First-principles data

Compound	Space group	Case	Method	Remark	Result
ScF3	Pm-3m	(110) surface, ending in half a plane of F over ScF, from the bulk band edges	DFT (r2SCAN)	-	electron affinity 4.81 eV
Ca$_{11}$Bi$_{10}$	I4/mmm, No. 139	(001) facet, Bi-terminated, with 4 Ca beneath	r2SCAN+rVV10	-	work function 3.54 eV
ordered In$_{0.5}$Al$_{0.5}$P	P$\bar{4}$m2, No. 115	P-site vacancy ($\mathrm{V_{P}}$)	r2SCAN with HSE06 band edges	-	unpaired electrons (charge +3) 0.00; unpaired electrons (charge +1) 0.00; unpaired electrons (charge 0) 1; unpaired electrons (charge -1) 0.00; unpaired electrons (charge -2) 1
Ga$_{2}$SiSe	I$\bar{4}$2d, No. 122	Si-site vacancy ($\mathrm{V_{Si}}$)	r2SCAN with HSE06 band edges	further charges may be stable	transition level above valence band (-1/-2) 0.73 eV; transition level below conduction band (-1/-2) 1.03 eV
AgGaSiSe4	I-4	Si vacancy, in the growth that favours it most	r2SCAN+rVV10 with HSE06 band edges	further charges may be stable	formation energy with Fermi level at valence band top (charge +3) 1.47 eV; formation energy with Fermi level at valence band top (charge +2) 0.78 eV; formation energy with Fermi level at valence band top (charge +1) 1.54 eV; formation energy with Fermi level at valence band top (charge 0) 2.33 eV; formation energy with Fermi level at valence band top (charge -1) 3.54 eV; formation energy with Fermi level at valence band top (charge -2) 5.12 eV
Hg$_{2}$ZnS$_{3}$	Cmc2$_{1}$, No. 36	-	r2SCAN with HSE06 band edges	-	n type limit below conduction band -0.48 eV
Zn$_{2}$GaCr$_{3}$Te$_{8}$	R$\bar{3}$m, No. 166	(0001) facet, terminated by a half-occupied layer of Ga, with Zn beneath	r2SCAN+rVV10	-	work function 5.00 eV
Ca9Sn3O2	P-3m1	(0001) surface, ending in Ca3Sn over O, Ca3Sn and O	DFT (r2SCAN)	-	work function 3.30 eV
GdFeO3-type SRO	-	dilute Cu impurity	DFT (r2SCAN)	it replaces Ru	heat of solution at saturation -0.31 eV; change of volume 1.6 Å³ per solute atom; solute moment 0.5 μB
Mg3Al14O24	Cm	O vacancy, site 2a at 0.27 0 0.63	r2SCAN with HSE06 band edges	further charges may be stable	emission width at 300 K (electron capture at charge +2) 0.80 eV
Ba$_{2}$Ga$_{6}$O$_{11}$	Pnnm, No. 58	Sn-on-Ga substitution ($\mathrm{Sn_{Ga}}$), 2c (0, 0.5, 0)	hybrid DFT (HSE06)	-	transition level above valence band (+1/0) 4.51 eV; transition level below conduction band (+1/0) 0.03 eV
monoclinic iron(III) niobate	P2/c, No. 13	(011) facet, O-terminated, with Fe beneath	r2SCAN+U	-	moment within spheres of topmost atoms (Fe) 3.76 μB